Simulation summary

Calculations on Sn1 Ti3 (Pm-3m) ((001) plane strained biaxially by +0.8%) with DFT-PBEsol yield a density of states within about 0.2 eV of the Fermi level of 1.464 states/eV per atom, a mean Fermi velocity of 2.005 10⁵ m/s, an energy relative to the unstrained cell of 0.306 meV/atom and a mean in-plane stress, positive in tension of 0.235 GPa.
With DFT (LDA), we obtain for Be4 Ge1 Si1 (R-3m) a density of states within about 0.2 eV of the Fermi level of 0.121 states/eV per atom.
Calculations on TiCuZnCd (Pmmm) (on the lattice of TiCuZnAl) with DFT-PBEsol yield a density of states within about 0.2 eV of the Fermi level of 1.043 states/eV per atom and a mean Fermi velocity of 3.123 10⁵ m/s.
Calculations on Ca1 Cu2 Ga2 La1 (P-3m1) with DFT-r2SCAN yield a density of states within about 0.2 eV of the Fermi level of 0.789 states/eV per atom, a Drude plasma energy (mean over directions) of 4.699 eV, a Drude plasma energy (in the basal plane) of 5.172 eV, a Drude plasma energy (along c) of 3.570 eV, a resistivity times mean free path, ρλ (mean over directions) of 11.88 10⁻¹⁶ Ω m² and a resistivity times mean free path, ρλ (in the basal plane) of 10.17 10⁻¹⁶ Ω m².